Simulation summary

DFT (LDA) gives orthorhombic BeSiN2 (Pna21) (-2.4% uniaxial strain along [010]) a calculated band-gap energy of 4.75 eV. TASK gives ClH (No. 62) (at 1.5 GPa) a calculated band-gap energy of 7.61 eV.